formula  symmetry  functional  average DOS within approximately ±0.2 eV of the Fermi level [states/eV per atom]
trigonal HfZr2CN2  P-3m1  PBEsol  0.283
zinc-blende GaBi  -  PBEsol  0.095